Simulation summary

We ran r2SCAN meta-GGA on an extra Mg atom in amorphous SiOₓ with x = 1.75 (charge +1, mean over cells' lowest sites) (remark: this method missed its lab check; the glass is a bond-switching model) and found that its d_min(Mg–X), X = any neighbouring atom is 2.12 Å.